DFT results

## SiH3* adlayer on Ni–Si-terminated NiSi(010) (cell axes b < a < c), simulation cell of 1.16 nm² in the surface plane
RPBE//rev-vdW-DF2 results
remark: not checked against measurements
average formation energy per adsorbed species at 3.5 per square nanometre, relative to SiH4 and H2 in the gas phase: -0.40 eV
average formation energy per adsorbed species at 4.3 per square nanometre, relative to SiH4 and H2 in the gas phase: -0.37 eV
average formation energy per adsorbed species at 5.2 per square nanometre, relative to SiH4 and H2 in the gas phase: -0.31 eV
average formation energy per adsorbed species at 6.9 per square nanometre, relative to SiH4 and H2 in the gas phase: -0.11 eV

## bilayer of a-Al2O3 on top of a-InGa3Zn2O8, O atom (bonded to 4 Al at 1.80 to 2.07 Å; 4.6 Å into the amorphous Al2O3 from the interface) in a stack
HSE06 ΔSCF results
remark: atoms' shifts narrowly missed their lab check; one small model of the interface; includes this model's interface dipole
oxygen 1s binding energy minus its average over the interior of the amorphous InGa3Zn2O8 layer: 0.58 eV

## single gas-phase pair of neutral Rb and Ir atoms, for the lowest-energy unrestricted determinant found
scalar-relativistic r²SCAN results
number of unpaired electrons (nα − nβ) at r = 1.4 Å: 0.00
number of unpaired electrons (nα − nβ) at r = 1.5 Å: 0.00
number of unpaired electrons (nα − nβ) at r = 1.6 Å: 0.00
number of unpaired electrons (nα − nβ) at r = 1.8 Å: 0.00
number of unpaired electrons (nα − nβ) at r = 2 Å: 2
number of unpaired electrons (nα − nβ) at r = 2.2 Å: 2

## ordered Hf0.5Zr0.5O2 [No. 4], point defect As_Hf, atomically ordered alloy
HSE06 results
As–O nearest-neighbour bond length for charge +1: 1.78 Å
displacement of As from the lattice site in charge state +1: 0.29 Å
As–O nearest-neighbour bond length for charge -1: 1.82 Å
displacement of As from the lattice site in charge state -1: 0.39 Å

## C at 12.3 atoms per nm² sandwiched between hcp Ru(0001) leads, bottom-up layer sequence, 0° between close-packed rows
r2SCAN results
remark: an idealized interface
mean Bader partial charge of C in the interlayer: -0.77 e
shortest C-Ru contact: 2.06 Å

## SiO2(101) (α-cristobalite, single SiOH: 4.9 nm⁻²), C atom (in C8H20MoN3; bonded to 3 H and C; one of 6 alike) of the adsorbed product of the step O-Mo(NtBu)2(NMe2)* + NH3 → O-Mo(NtBu)2(NH2)* + HNMe2 (earlier: Mo(NtBu)2(NMe2)2 binds at O-H and loses NMe2 as HNMe2), θ = 0.61 nm⁻²
r²SCAN ΔSCF on r²SCAN+rVV10 geometries results
remark: not checked against measurements; the product may have lower forms
core-level C 1s binding-energy shift (relative to C bonded to 3 H and C in gaseous Mo(NtBu)2(NMe2)2): 0.30 eV
initial-state part of the C 1s shift (relative to C bonded to 3 H and C in gaseous Mo(NtBu)2(NMe2)2): 0.79 eV
final-state (screening) part of the C 1s shift (relative to C bonded to 3 H and C in gaseous Mo(NtBu)2(NMe2)2): -0.49 eV

## cuprite (Cu2O), point defect Sr_Cu, chemical potentials referenced to the elemental phases
HSE06 results
remark: not checked against measurements
E_form (EF at midgap): -1.92 eV
defect charge state q (EF at midgap): 1 e
defect formation energy of the +1 charge state for EF at the valence band edge: -2.94 eV
defect formation energy of the 0 charge state for EF at the valence band edge: -1.21 eV

## SrF2 (bulk) [Fm-3m], etch reaction SrF2(s) + Hacnac(g) → SrF(acnac)(g) + HF(g) (acnac = 4-iminopent-2-en-2-olate)
r²SCAN+rVV10 results
overall reaction energy per removed atom: 4.59 eV

## gas-phase reaction Hf(OSiMe3)4 → Hf(OSiMe3)3 + OSiMe3
ωB97M-V//PBE0-D3(BJ) results
remark: not checked against measurements
reaction enthalpy for bond cleavage at 298 K: 584.0 kJ/mol
ΔG (298 K, 1 bar): 520 kJ/mol
ΔG (500 K, 1 bar): 473 kJ/mol
ΔG (700 K, 1 bar): 428 kJ/mol

## a-InGaZnO4 cooled at a rate of 270 × 10¹² K/s, O atom (bonded to 1 Ga and 3 Zn at 1.92 to 2.31 Å), undefected host, quenched structure no. 8
HSE06 on r²SCAN geometries results
remark: such values missed their lab check; a learned potential made the glass
¹⁷O quadrupolar coupling constant C_Q: -3.06 MHz

## bilayer-stepped 4H-SiC(000-1), otherwise H-saturated, reaction GeH4(g) → GeH3* + H* (dissociative adsorption; GeH3 goes to the C atom and H to the Si atom) at an atom of a step's edge and a top atom bonded to it (bare Si and bare C), 2.62 nm² slab cell
transition-state theory on ωB97M-V//r²SCAN+rVV10 results
remark: r2SCAN+rVV10 missed its lab check on barriers
log10(rate/s⁻¹) per free site from the gas at 1 Torr, 1100 °C: 2.4
log10(rate/s⁻¹) per free site from the gas at 1 Torr, 1350 °C: 2.6
log10(rate/s⁻¹) per free site from the gas at 1 Torr, 1600 °C: 2.7
log10(k/s⁻¹) from the adsorbed state at 1100 °C: 10.2

## amorphous SiBCN with 8% H (modelled as Si28B24N54C8H10), reaction B-C + H2 → B-H + H-C of one molecule with one B-C bond, at one 1.42 Å bond picked for a low product, with the attacked B bonded to 1 N and 1 C, and the leaving C to 1 B and 2 Si at angles of 117° and 125° to the bond
PBE0-D3(BJ) on r²SCAN+rVV10 geometries results
remark: the glass is a bond-switching model; this glass's gap and easiest reactions may be those of defects; the attacked bond doesn't fully break
calculated Eg (Γ point, TS): 3.62 eV
calculated Eg (supercell, Γ, product state): 4.53 eV

## h-BN [P63/mmc], vacancy of B next to interstitial H, at the measured lattice, charge -1, spin 1/2, about C2v symmetry, nucleus: B with 3 N at 1.41 to 1.48 Å, 1.41 Å from the atom with the most spin, mean of 2 alike
r²SCAN on HSE06 geometries results
e²qQ/h for ¹¹B: 3.48 MHz
site spin magnetisation (Voronoi-cell integration): 0.011 electrons

## gas-phase dissociative ionization e⁻ + CH3CF=CH2 → CH2=CF + CH3⁺ + 2 e⁻, parent molecule: 2-fluoropropene
ωB97M-V//ωB97X-D3(BJ) results
thermochemical reaction threshold ΔE(0 K): 14.33 eV

## Al(111)/w-Al0.67Sc0.33N(0001)/Al(111) capacitor in short circuit, 8 cation planes thick, ordered alloy with zigzag chains of the rarer cation, fcc Al strained to fit the film, abrupt single-domain model, with 2/3 N added for each outermost cation at its top interface, polarized toward the top interface, at the interface that the polarization points toward
r²SCAN+rVV10 results
remark: not checked against measurements; an electrode reconstructed
area-normalised count of contacts from film nitrogen to electrode aluminum: 21.7 per nm²
d_min(N_film–Al_electrode): 1.88 Å
mean contact distance d(N_film–Al_electrode): 1.88 Å
area-normalised count of contacts from film scandium to electrode aluminum: 3.6 per nm²
d_min(Sc_film–Al_electrode): 3.19 Å
mean contact distance d(Sc_film–Al_electrode): 3.19 Å

## gas-phase dissociation CoCp(C2H4)2 → Co(C2H4)2 + Cp
PBE0-D3(BJ)//ωB97X-D3(BJ) results
remark: not checked against measurements; the double hybrid and the other functionals disagree
BDE at 0 K: 2.65 eV

## (0001) slab of AlN in the wurtzite structure between the SrO faces of shorted SrMoO3(001) electrodes, 8 cation planes thick, cubic perovskite SrMoO3 strained to fit the film, single domain
LDA on r²SCAN+rVV10 geometries results
remark: the same calculation in r2SCAN+rVV10 missed its lab check; an electrode reconstructed; an interface reacted; sensitive to spin; includes any change in the interface's bonding
change in the interfacial barrier EC − EF on ferroelectric switching (P away from minus toward the electrode): 3.28 eV

## iPrNH2 adsorbed on bare Cu(111), not dissociated, surface concentration 1.14E14 cm-2
vdW-DF2 results
shortest bond length between an N atom of the adsorbate and an Cu atom of the surface: 2.22 Å

## [Al(C2O4)3]³⁻ anion in water, octahedral, singlet, ligand bound by 6 carboxyl O; ligand, in any protonation state: oxalate
B3LYP-D4/C-PCM with no outer waters results
highest vibrational wavenumber in the harmonic approximation: 1732 cm-1

## amorphous InGaZnO_x (In/Ga/Zn molar ratio 10/1/1), O atom (of a hydroxyl; neighbours In at 2.18 Å (which has 5 O), In at 2.19 Å (5 O); H at 0.982 Å; 0.98 Å from the defect) at interstitial H (charge +1; as a hydroxyl; nearest metals In at 2.6 Å, In at 2.6 Å, In at 3.0 Å, In at 3.1 Å and In at 3.2 Å)
LAK ΔSCF on r²SCAN geometries results
remark: a learned potential made the glass; includes a lasting rearrangement of the glass; without the cell's charged background, about 0.2 eV higher per unit of positive charge
core-electron binding energy shift ΔCEBE of O 1s from the O mean in the defect-free film: 1.26 eV

## reaction COH* → OH* + C* on Si-terminated hexagonal MoSi2(10-11)
optB88-vdW//rev-vdW-DF2 results
remark: not checked against measurements
surface reaction energy ΔE, each adsorbate in its own cell: -1.48 eV

## single W adatom on free-standing pristine monolayer 1H-MoS2 under 6% biaxial tensile strain
rev-vdW-DF2 on r²SCAN+rVV10 geometries results
remark: the same calculation in r2SCAN+rVV10 missed its lab check
binding energy at the global-minimum site with respect to the free atom, positive if bound: 6.07 eV
ETS − E_free atom for penetration through the sheet: -3.71 eV

## gaseous Sn(iPr)(NMe2)⁻, doublet, anion of: (dimethylamido)(isopropyl)tin
ωB97X-D3(BJ) results
ZPVE: 4.698 eV

## monoclinic HfO2 [P21/c], S on O's site, charge +3, spin 1/2, on the O site with 3 Hf at a mean 2.08 Å, about C1 symmetry, nucleus: Hf with 7 O at 2.02 to 2.24 Å and 1 S at 3.23 Å, 3.23 Å from the atom with the most spin
r²SCAN on HSE06 geometries results
remark: this charge is never the stable one
site spin magnetisation (Voronoi-cell integration): 0.004 electrons